* Ca2TaN3 [Cmce]: r²SCAN gap slope with pressure -5.4 meV/GPa, calculated gap slope with log volume 0.45 eV, calculated least direct gap slope with log volume 0.45 eV, hydrostatic bulk modulus 82.3 GPa